Simulation summary

When Co2N [Pnnm] (anion: N) is calculated with r2SCAN meta-GGA, the hydrolysis energy (forming NH3) is -0.18 eV per H₂O.
We ran r²SCAN+rVV10 on UZrN2 [R-3m] (anion: N) and found that its hydrolysis energy (forming NH3) is -1.88 eV per H₂O.
We ran HSE06 hybrid DFT on orthorhombic ZnGeN2 [Pna21] (anion: N) and found that its hydrolysis energy (forming NH3) is -0.41 eV per H₂O.
When MgZr3N4 [I4/mmm] (anion: N) is calculated with r2SCAN meta-GGA, the hydrolysis energy (forming NH3) is -1.51 eV per H₂O.
When Mg3SbN [Pm-3m] (anion: N) is calculated with HSE06 hybrid DFT, the hydrolysis energy (forming NH3) is -2.15 eV per H₂O.
We ran r2SCAN meta-GGA on BaZn(CN2)2 [Pbca] (anion: N) and found that its hydrolysis energy (forming NH3) is -0.71 eV per H₂O.
We ran r2SCAN meta-GGA on Hf6N5 [C2/m] (anion: N) and found that its hydrolysis energy (forming NH3) is -2.62 eV per H₂O.